DFT results

strontium manganese hafnium sulfide Sr2MnHfS5 [Cmc21]
functional: r²SCAN
number of electrons in occupied 3d states per Mn atom: 5.3
DOS-weighted average of E − E_VBM over occupied Mn 3d states: -2.15 eV
number of electrons in occupied 5d states per Hf atom: 2.6
number of electrons in occupied 3p states per S atom: 5.1
DOS-weighted average of E − E_VBM over occupied S 3p states: -2.37 eV

rubidium lithium uranium sulfide RbLiUS3 [Cmcm]
functional: r2SCAN+rVV10
number of electrons in occupied 4p states per Rb atom: 6.0
DOS-weighted average of E − E_VBM over occupied Rb 4p states: -11.01 eV
number of electrons in occupied 6d states per U atom: 2.4
number of electrons in occupied 5f states per U atom: 2.9
DOS-weighted average of E − E_VBM over occupied U 5f states: -0.78 eV
number of electrons in occupied 3p states per S atom: 4.7

zircon-type HoVO4
functional: r²SCAN
number of electrons in occupied 5d states per Ho atom: 1.1
DOS-weighted average of E − E_VBM over occupied Ho 5d states: -2.63 eV
number of electrons in occupied 3d states per V atom: 2.9
DOS-weighted average of E − E_VBM over occupied V 3d states: -3.03 eV
number of electrons in occupied 2p states per O atom: 4.8
DOS-weighted average of E − E_VBM over occupied O 2p states: -1.96 eV

K2UTeO7 [P21/c]
functional: r²SCAN
number of electrons in occupied 3p states per K atom: 6.0
DOS-weighted average of E − E_VBM over occupied K 3p states: -11.61 eV
number of electrons in occupied 6d states per U atom: 1.7
DOS-weighted average of E − E_VBM over occupied U 6d states: -3.36 eV
number of electrons in occupied 5f states per U atom: 2.5
DOS-weighted average of E − E_VBM over occupied U 5f states: -1.93 eV

potassium nickel neptunium selenide KNiNpSe3 [P21/m]
functional: r2SCAN+rVV10
number of electrons in occupied 3p states per K atom: 6.0
band center ε_3p − EF of occupied K states: -14.07 eV
number of electrons in occupied 3d states per Ni atom: 8.7
band center ε_3d − EF of occupied Ni states: -2.17 eV
number of electrons in occupied 6d states per Np atom: 2.2
number of electrons in occupied 5f states per Np atom: 4.1

zirconium iron aluminum germanide Zr3FeAl3Ge2 [P-62m]
functional: r²SCAN
number of electrons in occupied 4d states per Zr atom: 3.2
band center ε_4d − EF of occupied Zr states: -2.52 eV
number of electrons in occupied 3d states per Fe atom: 7.0
band center ε_3d − EF of occupied Fe states: -1.90 eV
number of electrons in occupied 3p states per Al atom: 2.2
band center ε_3p − EF of occupied Al states: -3.90 eV

BiMn2O2(PO4) [Pnma]
functional: r2SCAN+U
number of electrons in occupied 6s states per Bi atom: 1.7
DOS-weighted average of E − E_VBM over occupied Bi 6s states: -9.31 eV
number of electrons in occupied 6p states per Bi atom: 1.4
DOS-weighted average of E − E_VBM over occupied Bi 6p states: -4.39 eV
number of electrons in occupied 3d states per Mn atom: 5.2
DOS-weighted average of E − E_VBM over occupied Mn 3d states: -2.67 eV

lanthanum palladium silicide LaPd6Si6 [Ibam]
functional: r²SCAN
number of electrons in occupied 3p states per Si atom: 2.8
band center ε_3p − EF of occupied Si states: -4.42 eV